Calculated properties

CoSi2 (space group Fm-3m), Sb on Si's site by DFT (r2SCAN) => Bader charge of Sb 0.32 e, magnetic moment of Sb 0 μB, shortest Sb-Co distance 2.40 Å, shortest Sb-Si distance 2.75 Å